An O atom (bonded to 2 In and 1 Zn; 3.01 Å from the defect) at an O vacancy holding one H (charge +1; as H on metal; the missing O was bonded to 2 In and 1 Ga; nearest metals Ga at 1.9 Å, In at 2.1 Å, In at 2.5 Å, Ga at 3.3 Å and In at 3.7 Å) in InGaZnO4 in a low-density amorphous state at 4.75 g/cm³ was studied in r2SCAN (remark: such values missed their lab check; a learned potential made the glass), where its C_Q (e²qQ/h) of ¹⁷O equals 5.15 MHz and its η (EFG) equals 0.57.